{"compound": "α-cristobalite SiO2(101) with 4.9 single silanols per nm²", "system": "reaction O-H* + Pd(acac)2 → O-Pd(acac)* + Hacac (first ligand exchange), 1.63 nm² cell", "method": "r2SCAN+rVV10", "remark": "not checked against measurements", "binding energy of the reactant to the surface (negative if bound) [eV]": -1.52, "reaction energy from separated reactants to separated products [eV]": 1.12, "reaction energy ΔE at the best site sampled, with reactants and products at infinite separation [eV]": 0.29, "reaction energy from isolated reactants to adsorbed products (before desorption) [eV]": -0.83, "volatile by-product desorption energy [eV]": 1.95}